Computed values

Q: What does PBEsol+D3(BJ) give for LaB6 in Pm-3m (-3% biaxial strain in the (111) plane)?
A: The D(E) averaged from about 0.2 eV below to about 0.2 eV above EF is 0.135 states/eV per atom.

Task: estimate the DFT-PBE result for MnP-type PdGe in Pnma, #62.
Answer: D(E) averaged from about 0.2 eV below to about 0.2 eV above EF 0.313 states/eV per atom

Q: What does WC give for rhombohedral HfSiCSn in R3m, #160 (3 GPa)?
A: The D(E) averaged from about 0.2 eV below to about 0.2 eV above EF is 0.380 states/eV per atom.

Task: estimate the PW91 result for tetragonal SrSnNb2O6 in P4/mmm, #123.
Answer: D(E) averaged from about 0.2 eV below to about 0.2 eV above EF 0.346 states/eV per atom

Q: What does DFT-PBEsol give for tetragonal LiCu4PAs2 in P4/mmm, #123 (12 GPa)?
A: The D(E) averaged from about 0.2 eV below to about 0.2 eV above EF is 0.308 states/eV per atom.

Task: estimate the DFT-PBEsol result for Pd3Ag3Sn2 in Pmm2.
Answer: D(E) averaged from about 0.2 eV below to about 0.2 eV above EF 0.385 states/eV per atom

Task: estimate the DFT-PBEsol result for trigonal InAl2 in P-3m1, #164.
Answer: D(E) averaged from about 0.2 eV below to about 0.2 eV above EF 0.429 states/eV per atom, mean magnitude of the group velocity on the Fermi surface 13.61 10⁵ m/s, elastic modulus C11 82.88 GPa, elastic modulus C12 49.26 GPa, elastic modulus C13 40.04 GPa and elastic modulus C33 78.90 GPa

Q: What does DFT (LDA) give for tetragonal ZrSnSe4 in P-4m2, #115?
A: The D(E) averaged from about 0.2 eV below to about 0.2 eV above EF is 0.218 states/eV per atom.